First-principles data

When Ti(NH2)I4* → TiI4* + NH2* on N/Ti-terminated TiN(100) is calculated with RPBE//rev-vdW-DF2, the activation energy from the adsorbed reactant is 1.12 eV.
When *CH$_{3}$NCN → *CH$_{3}$N + *CN on the Si-terminated (111) facet of CoSi$_{2}$ is calculated with RPBE//rev-vdW-DF2, the activation energy from the adsorbed reactant is 1.05 eV.
We ran RPBE//rev-vdW-DF2 on the reaction Ir(EtCp)(cod)* → Ir(EtCp)* + cod* on Si-terminated IrSi(011) (axes b < a < c) (cod: 1,5-cyclooctadiene) (remark: the path may rise further; the barrier may be far too high, as the path may not begin at the reactant's lowest pose; only an estimate, as no saddle converged; the reactant is unbound in this method, so this means little) and found that its activation energy from the adsorbed reactant is 0.47 eV.
We ran RPBE//rev-vdW-DF2 on the reaction Al(Me-amd)(CH3)* → Al(CH3)* + Me-amd* on Ru(10-11) (Me-amd: N,N'-dimethylacetamidinate) and found that its activation energy from the adsorbed reactant is 0.40 eV.
When the reaction MoO2* → MoO* + O* on Mo(321) precovered with 16.2 Si per nm² (1.11 nm² cell) is calculated with rev-vdW-DF2 (remark: this method missed its lab check on clean surfaces' barriers; the surface itself rearranges; the barrier may be far too high, as the path may not begin at the reactant's lowest pose; the saddle has no imaginary mode on a rigid slab), the activation energy from the adsorbed reactant is 1.51 eV.
We ran optB88-vdW//rev-vdW-DF2 on CH$_{3}$CH$_{2}$CH$_{2}$CH$_{2}$* dissociation to CH$_{3}$CH$_{2}$CH$_{2}$CH* + H* at the (111) surface of platinum (remark: the same calculation in rev-vdW-DF2 missed its lab check) and found that its activation energy from the adsorbed reactant is 0.84 eV.
When the reaction Ti(CH3)CpCl2* → TiCpCl2* + CH3* on Al-terminated γ-TiAl(110) is calculated with RPBE//rev-vdW-DF2 (remark: the barrier may be far too high, as the path may not begin at the reactant's lowest pose; DFT didn't follow the whole path), the activation energy from the adsorbed reactant is 0.40 eV.
We ran RPBE//rev-vdW-DF2 on CHNH* → HCN* + H* on the Mo/N-terminated β-Mo$_{2}$N(001) surface and found that its activation energy from the adsorbed reactant is 1.14 eV.
We ran rev-vdW-DF2 on the reaction Ir(CH2CHCH2)3* → Ir(CH2CHCH2)2* + CH2CHCH2* on Ir(211) (remark: this method missed its lab check) and found that its activation energy from the adsorbed reactant is 0.21 eV and its transition-state energy referenced to the vapour-phase reactant is -5.31 eV.
When cyclo[C(CH$_{2}$CH$_{3}$)(SiI$_{3}$)CHCHCHCH]* to cyclo[C(CH$_{2}$CH$_{3}$)(SiI$_{2}$)CHCHCHCH]* + I* over Ni-terminated δ-Ni$_{2}$Si(100) (axes b < a < c) is calculated with rev-vdW-DF2 (remark: this method missed its lab check), the activation energy from the adsorbed reactant is 0.31 eV and the transition-state energy referenced to the vapour-phase reactant is -1.76 eV.
When the reaction cyclo[CH2CH2CH2CHCH2CH2CHCH]* → cod* + H* on Si-terminated PtSi(011) (axes b < a < c) (cod: 1,5-cyclooctadiene) is calculated with RPBE//rev-vdW-DF2, the activation energy from the adsorbed reactant is 1.80 eV.
We ran optB88-vdW//rev-vdW-DF2 on decomposition of adsorbed HCOOH to adsorbed HCO and adsorbed OH on the Co(0001) surface (remark: the same calculation in rev-vdW-DF2 missed its lab check; the barrier may be far too high, as the path may not begin at the reactant's lowest pose) and found that its activation energy from the adsorbed reactant is 0.64 eV and its transition-state energy referenced to the vapour-phase reactant is -0.05 eV.
We ran rev-vdW-DF2 on the dissociation of adsorbed Hf(NH$_{2}$)Cl$_{3}$ into adsorbed Hf(NH$_{2}$)Cl$_{2}$ and Cl on the Hf/N-terminated HfN(100) surface (remark: this method missed its lab check; the program warned about an electronic state) and found that its activation energy from the adsorbed reactant is 1.18 eV.
When the reaction SiCH3* → CH3* + Si* on Si-terminated hexagonal MoSi2(10-11) is calculated with r2SCAN+rVV10//rev-vdW-DF2 (remark: the same calculation in rev-vdW-DF2 missed its lab check), the activation energy from the adsorbed reactant is 1.64 eV.
We ran r2SCAN+rVV10//rev-vdW-DF2 on decomposition of adsorbed CH$_{2}$CH to adsorbed CH$_{2}$ and adsorbed CH on the W(110) surface (remark: the same calculation in rev-vdW-DF2 missed its lab check) and found that its activation energy from the adsorbed reactant is 0.86 eV.
When the decomposition of CH$_{3}$CCHC* into CH$_{2}$CCHC* and H* over Ni/Si-terminated NiSi(010) (lattice constants ordered b < a < c) is calculated with RPBE//rev-vdW-DF2, the activation energy from the adsorbed reactant is 1.15 eV.
When breakdown of CCCCC already adsorbed on Al/Ni-terminated NiAl(110) into CCC* and C2* is calculated with rev-vdW-DF2 (remark: this method missed its lab check), the activation energy from the adsorbed reactant is 1.31 eV.
When the reaction AlH* → Al* + H* on Al-terminated θ-CuAl2(001) is calculated with RPBE//rev-vdW-DF2, the activation energy from the adsorbed reactant is 0.40 eV.
We ran RPBE//rev-vdW-DF2 on the reaction Ta(CH3NCH2)* → Ta* + CH3NCH2* on N-terminated ε-TaN(10-11) and found that its activation energy from the adsorbed reactant is 1.61 eV.
When loss of one H atom from adsorbed N(CH$_{3}$)$_{2}$ to the surface, forming CH$_{3}$NCH$_{2}$* and H*, on Si-terminated NiSi$_{2}$(111) is calculated with optB88-vdW//rev-vdW-DF2 (remark: the same calculation in rev-vdW-DF2 missed its lab check), the activation energy from the adsorbed reactant is 0.99 eV.
When Mo adatom formation via Mo(CH$_{3}$C(CH$_{2}$)(CH$_{3}$)N)* → Mo* + CH$_{3}$C(CH$_{2}$)(CH$_{3}$)N* on the Si-terminated (110) face of Mo$_{3}$Si is calculated with r2SCAN+rVV10//rev-vdW-DF2 (remark: the same calculation in rev-vdW-DF2 missed its lab check; the saddle has no imaginary mode on a rigid slab; an earlier saddle may be higher), the activation energy from the adsorbed reactant is 0.94 eV.
When loss of one Cl atom from adsorbed Al(CH$_{3}$)ClF to the surface, forming Al(CH$_{3}$)F* and Cl*, on Al-terminated Al$_{3}$Ta(110) is calculated with RPBE//rev-vdW-DF2, the activation energy from the adsorbed reactant is 0.53 eV and the transition-state energy referenced to the vapour-phase reactant is -0.76 eV.
We ran r2SCAN+rVV10//rev-vdW-DF2 on the conversion of the SiI$_{2}$OC(CH$_{3}$)(CHC(CH$_{3}$)(O)) adsorbate to acetylacetonate and SiI$_{2}$ adspecies at the Si-terminated (011) surface of the MnP-type phase of RhSi (unit cell with b < a < c) (acac: acetylacetonate) (remark: the same calculation in rev-vdW-DF2 missed its lab check) and found that its activation energy from the adsorbed reactant is 1.55 eV.
We ran r2SCAN+rVV10//rev-vdW-DF2 on breakdown of Al(CH$_{2}$CHCH$_{2}$)(C$_{2}$H$_{5}$) already adsorbed on Al/Co-terminated CoAl(110) into Al(CH$_{2}$CHCH$_{2}$)* and C$_{2}$H$_{5}$* (remark: the same calculation in rev-vdW-DF2 missed its lab check; the slab's lower magnetic state isn't used) and found that its activation energy from the adsorbed reactant is 1.05 eV.